When the (110) surface of FeAl (space group Pm-3m) (10.3 Å film) is calculated with MEAM (force field), the E_surf is 1.7 J m-2.